DFT results

Y3PdO6 [R-3] / r2SCAN meta-GGA / enthalpy of formation: -2.99 eV atom⁻¹
sodium uranium oxide Na2UO4 [Pccn] / r²SCAN shifted to the HSE06 gap+SOC / refractive index n (λ → ∞): 1.85 / high-frequency dielectric constant ε_∞: 3.43 / refractive index at 589 nm: 1.90 / long-wavelength birefringence: 0.005 / double refraction for 589 nm light: 0.017 / Abbe's number: 25
Sr-Pd-Bi compound Sr2PdBi3 [Pmm2] / r²SCAN+rVV10 / real permittivity ε′ at 633 nm: -1.8 / optical dielectric constant (imaginary part, 633 nm): 16
La-Zn-Al compound La2Zn3Al6 [P-62m] / r2SCAN meta-GGA / volume-specific absorption cross-section σ_abs/V of a small sphere in H₂O (400–700 nm): 9.4 μm²/μm³ / volume-specific absorption cross-section σ_abs/V of a small sphere in H₂O (700–1350 nm): 2.8 μm²/μm³
lanthanum yttrium boride LaY3B24 [Cmmm] / r2SCAN meta-GGA / ε″ (interband, 0.5 eV): 27 / ε″ (interband, 0.75 eV): 6.4 / ε″ (interband, 1 eV): 2.8 / ε″ (interband, 1.25 eV): 1.5 / ε″ (interband, 1.5 eV): 1.0 / ε″ (interband, 2 eV): 0.98
lithium iridium oxide Li4IrO5 [I4/m] / r2SCAN meta-GGA / cohesive energy including spin-orbit coupling: 4.34 eV atom⁻¹
Hf-Zr-Zn compound Hf2ZrZn3 [P4/mmm] / r2SCAN meta-GGA / volume-specific absorption cross-section σ_abs/V of a small sphere in H₂O (400–700 nm): 13 μm²/μm³ / volume-specific absorption cross-section σ_abs/V of a small sphere in H₂O (700–1350 nm): 4.1 μm²/μm³
CaBeSbH [P3m1] / r2SCAN meta-GGA / energy separation between the two highest valence bands: 0.00 eV
sodium silver fluoride Na3AgF7 [Cm] / r2SCAN meta-GGA / convex hull distance ΔE_hull: 36 meV atom⁻¹ / cohesive energy: 3.19 eV atom⁻¹ / crystal density: 3.42 g/cc
LiInSi2O6 pyroxene / r2SCAN meta-GGA / nearest-neighbour bond length d(Si–O): 1.60 Å / nearest-neighbour bond length d(Li–O): 2.00 Å / nearest-neighbour bond length d(In–O): 2.09 Å
Ti3InCN [P-3m1] / r2SCAN meta-GGA / electric field gradient (EFG) V_zz at indium nuclei: -22.4 ×10²¹ V/m² / EFG asymmetry parameter η at the In site: 0.00 / magnitude of C_Q(In): 419 MHz / position of the highest-frequency peak in the indium NQR spectrum: 69.8 MHz / electric field gradient (EFG) V_zz at carbon nuclei: 0.50 ×10²¹ V/m² / EFG asymmetry parameter η at the C site: 0.00
MgRh3(SO4)6 [R3] / r2SCAN meta-GGA / electric field gradient (EFG) V_zz at magnesium nuclei: -0.46 ×10²¹ V/m² / EFG asymmetry parameter η at the Mg site: 0.00 / magnitude of C_Q(Mg): 2.20 MHz / position of the highest-frequency peak in the magnesium NQR spectrum: 0.660 MHz